{"compound": "CsLaCdS₃", "space_group": "Cmcm, No. 63", "method": "an optimally tuned hybrid (PBE-based)", "tuned share of exact exchange at short range [%]": 31.9, "spread of the Wannier function that it's tuned on [Å²]": 2.48}